Simulation summary

DFT-r2SCAN predicts that Ruddlesden-Popper Ca3Ti2O7 has a self-trapped hole level depth of 1.81 eV, a self-trapping energy of the hole polaron of 0.65 eV and an energy level above the VBM of a hole self-trapped on O of 1.81 eV.
DFT-r2SCAN gives rhombohedral ordered Mg0.5Hg0.5Se0.5S0.5 [R3m, No. 160] a shear modulus of 16 GPa and a Young's modulus of 44 GPa.
DFT-r2SCAN predicts that tetragonal YCu4Al8 [I4/mmm, No. 139] has a calculated electronic band gap of 0.00 eV.
DFT-r2SCAN gives B_i in orthorhombic In2AlN3 [Cmc21, No. 36] an effective volume of one added boron atom of 17.8 Å^3 and a change in total magnetization of the cell upon insertion of one B atom of 0.00 Bohr magnetons.
r²SCAN+rVV10 predicts that the (10-14) surface of TlTbSe2 [R-3m] (against: GaAs) (remark: 4f levels left out) has a semilocal ionization energy of 4.22 eV and a χ (semilocal DFT) of 2.79 eV.
PET-MAD predicts that the hexagonal Lu2Mn12P7(10-10) surface [P-6, No. 174] has a machine learning force field (MLFF) energy of nondissociative H2 adsorption at MLFF-relaxed geometries of -1.02 eV.
DFT-r2SCAN predicts that cubic CoGaSn [F-43m, No. 216] has a shear modulus of 47 GPa and a Young's modulus of 124 GPa.
r²SCAN+rVV10 predicts that the hexagonal HfSe(0001) surface [P-6m2, No. 187] has a surface energy per unit area of 1.74 J/m^2.
r²SCAN+rVV10 gives triclinic CoMo3Sb4O4F36 [P1, No. 1] a K0 of 17 GPa.
r²SCAN+rVV10 predicts that the cubic Pb7SnTe8(100) surface [Fm-3m, No. 225] has a χ (semilocal DFT) of 3.64 eV and a semilocal ionization energy of 4.23 eV.
the study of doping limits (r²SCAN+rVV10, against HSE06's band edges) gives Rb2S3 [Cmc21] an EC − EF at the n-type doping limit of 0.43 eV.
r²SCAN+rVV10 gives CsLuCdSe3 [Cmcm] a volume per atom of 30.2 Å3/atom.
NEVPT2 gives rhombohedral ordered Cd0.8Zn0.2Se [R3m, No. 160] a Co²⁺ ⁴A_2 → ⁴T_1(F) transition energy of 0.628 eV and an energy of the ⁴T_1(⁴P) absorption band of Co²⁺ of 2.24 eV.
DFT (LDA) predicts that hexagonal Zr4AlC3 [P63/mmc, No. 194] has a K0 of 172 GPa.
DFT-r2SCAN predicts that rhombohedral ordered Hf0.5Zr0.5C [R-3m, No. 166] has a magnetic moment of 0.00 μB/atom.
DFT-r2SCAN gives Cr4GaAlC2 [P-6m2] a shear modulus of 127 GPa and a Young's modulus of 304 GPa.
r²SCAN, against HSE06's band edges gives interstitial Ga in kyanite (Al2SiO5) [P-1] a donor ionization energy of 1.63 eV, an acceptor transition level relative to the valence band maximum of 6.07 eV and an ionization energy of the deepest defect level, measured from the nearer band edge of 3.06 eV.
DFT-r2SCAN gives Y4IrIn [F-43m] an E_form of -0.65 eV/atom.
DFT-r2SCAN predicts that the tetragonal LaCuSb2(101) surface [P4/nmm, No. 129] has a surface energy per unit area of 0.74 J/m^2.
DFT-r2SCAN gives the orthorhombic MgCd2O3(100) surface [Cmc21, No. 36] a surface energy per unit area of 1.03 J/m^2.
G0W0 with spin-orbit coupling predicts that trigonal CdRe2O8 [P-3m1, No. 164] has a calculated electronic band gap of 7.02 eV.
HSEsol gives triclinic CoTe7Se8O32 [P1, No. 1] an E_form of -0.85 eV/atom.
DFT-r2SCAN gives neutral Vac_N in hexagonal YNbN2 [P63/mmc, No. 194] a net moment change per monovacancy (ΔM_vac) of 1.01 Bohr magnetons.
DFT-r2SCAN predicts that the (123) surface of MgRu5Ga6 [Immm] has a surface energy per unit area of 1.60 J/m^2.